compound, space group, case, functional, remark, result
bare W(110), -, "ordered monolayer of the carboxylic acid C8H8O2 (R-COOH → RCOO* + ½ H2, R = benzyl), 4.72 molecules per nm², 2 per cell", rev-vdW-DF2, "a carboxylate has bent over, and binds through its carbon too", mean number of surface anchoring bonds 4 per molecule; average O–W bond length (molecule–surface) 2.16 Å; average C–W bond length (molecule–surface) 2.46 Å
zinc-blende SiGe, -, "nearest-neighbor V_{Si}–Sn_{Ge} pair, an ordered alloy, charge 0, spin 1, about C3v symmetry, nucleus: Si with 4 Ge at 2.40 Å, 5.99 Å from the atom with the most spin, mean of 6 alike", HSE06, the ground state is unsure; probably depends on the cell's size; the isotropic part lacks core polarization, ²⁹Si HFC A_xx (principal value of smallest magnitude) -0.55 MHz; median-magnitude eigenvalue of A(²⁹Si) -0.57 MHz; ²⁹Si HF tensor principal value A_ii (largest in magnitude) -2.90 MHz
interstitial H near the a-Al2O3/a-Si3N4 interface, -, "0.5 Å inside a-Al2O3 from interface 2, coordinated by 1 O (q = +1) or 2 Al (q = -1)", r²SCAN, one site in one model; shallow levels aren't counted; its depth differs with its charge, lowest-formation-energy charge state with the Fermi level at the valence band edge of amorphous Si3N4 1 e; thermodynamically stable charge state for E_F at the a-Si3N4 CBM -1 e
HfSiO4 (hafnium silicate), No. 141, "Sb_{i} diffusion, path: the lowest for long-range travel along one line, charge +3", r²SCAN, a rival form or path lies close; not checked against measurements, "activation energy for migration under hydrostatic strain, volume change -1.5% 1.753 eV; activation energy for migration under hydrostatic strain, volume change +1.5% 1.870 eV; diffusion barrier at -2% equibiaxial strain in the (001) plane 1.692 eV; E_m under [100] uniaxial stress at -1% strain (most favourable orientation) 1.811 eV; E_m under [100] uniaxial stress at +1% strain (most favourable orientation) 1.846 eV"